Calculated properties

HSE06 predicts that a neutral Sn vacancy (next to 3 Ge and 1 Si) in Sn5Ge6Si5 (space group P3m1) (64-atom cell, from the pure elements) (remark: doubtful: it includes the strain energy of another functional's geometry) has a formation enthalpy of 2.69 eV.
PBEsol gives a neutral As vacancy defect (v_As) (next to 6 Rh and 3 Ti) in As1 Rh1 Ti1 (space group P31m) (27 atoms per supercell) a density of states within about 0.4 eV of the Fermi energy of 0.775 states/eV per atom.
PET-OMat-S (machine-learned potential) predicts that Mn8 N1 (space group Fm-3m) has a longitudinal sound velocity vl (polycrystalline) of 5.914 km/s, a transverse sound velocity vt of the polycrystalline aggregate of 3.573 km/s and a Debye temperature (elastic) of 534.8 K.
Experiment gives Se2 Ti1 (hexagonal, P-3m1) a density of 5.26 g/cm³. r2SCAN+D3(BJ) gives Se2 Ti1 (space group R-3m) an a-axis lattice constant of 3.533 Å, a unit-cell edge length c of 18.72 Å, a crystallographic density Dx of 5.066 g/cm3, an average nearest-neighbor distance of 2.546 Å and an average spacing between neighboring layers of 6.240 Å.
r2SCAN gives a neutral S interstitial (S_i) in defect chalcopyrite HgGa2S4 (35-atom simulation cell, with respect to the elemental phases) a formation enthalpy of 1.74 eV.
r2SCAN predicts that a sheet of Zr4S7Se (space group Cm) (1 layer) has an ionization energy of 6.61 eV.
PET-OMat-S (machine-learned potential) predicts that Zr2CoGa (space group P21/m) (remark: doubtful: it relaxed to a cell whose proportions differ from the given one's by over 8%) has a G_Hill of 40.07 GPa, an E_VRH of 108.0 GPa, a VRH Poisson's ratio of 0.348, a longitudinal sound velocity vl (polycrystalline) of 4.898 km/s, a transverse sound velocity vt of the polycrystalline aggregate of 2.364 km/s and a Debye temperature (elastic) of 301.8 K.
HSE06 gives Bi1 Ca2 S1 (space group R-3m) (remark: doubtful: it includes the strain energy of another functional's geometry) an enthalpy of formation of -1.51 eV/atom.
HSE06 predicts that the N1 O1 Ti4 (100) surface (space group I41md) (d_slab = 10.4 Å) (remark: doubtful: it includes the strain energy of another functional's geometry) has an E_surf of 2.42 J m-2.
HSE06 predicts that InGa4AsSb4 (space group Imm2) has a V/N of 28.8 Å^3/atom.
r2SCAN gives Al2 Cu1 Ni1 (space group R3m) an a-axis lattice constant of 2.721 Å, a unit-cell edge length c of 24.44 Å, a crystallographic density Dx of 5.601 g/cm3, an average nearest-neighbor distance of 2.473 Å and a minimum nearest-neighbour distance of 2.414 Å.
PBE0 predicts that La3Mn2Sb3O14 (space group R-3m) has a theoretical largest spacing between adjacent energy levels near the Fermi level of 3.065 eV, a theoretical E_LUMO − E_HOMO of 3.065 eV and a highest spin magnetic moment among all atomic sites of 4.450 μB.
HSE12s gives an Ag substitutional on Ca (Ag_Ca) in Al2 Ca1 O4 (space group P21/m) (1/4 substitution) a theoretical largest spacing between adjacent energy levels near the Fermi level of 3.646 eV, a theoretical E_LUMO − E_HOMO of 2.486 eV, a net spin magnetic moment per cell of 1 μB and a highest spin magnetic moment among all atomic sites of 0.486 μB.
PET-OMAD-S (machine-learned potential) predicts that the (010) surface of Cd3Zn2Se2Te3 (space group Imm2) (8.7 Å film) has an E_surf of 0.28 J m-2.
r2SCAN+SOC gives a P substitutional on Sb (P_Sb) in Au1 Ba1 Sb1 Se3 (space group P21/m) (1/4 substitution) a density of states within about 0.4 eV of the Fermi energy of 0.104 states/eV per atom.
PET-OMat-S (machine-learned potential) gives a Fe substitutional on Ir (Fe_Ir) in Hf1 Ir2 Sc1 (space group P4/mmm) (1/16 substitution) a ΔE_sub of 1.30 eV.